With PBEsol, we obtain for rhombohedral Ga2Al3N3P2 (#160) a ΔH_f of -0.59 eV per atom.
With r2SCAN, we obtain for Pd2AgAl (P4/mmm) a ΔH_f of -0.63 eV per atom.